cubic KCs₂P [Fm3̄m] by PBEsol+D3 → formation energy per atom -0.16 eV atom⁻¹
orthorhombic Ni₅Ag [Cmmm] by DFT-LDA (remark: doubtful: it includes the strain energy of another functional's geometry) → formation energy per atom 0.18 eV atom⁻¹
tetragonal TiRuPdGa [I4̄m2] by TM → formation energy per atom -0.68 eV atom⁻¹
tetragonal Pb₄Zr₃O₁₀ [I4/mmm] by MACE-MPA-0 (machine-learned potential) → formation energy per atom -2.37 eV atom⁻¹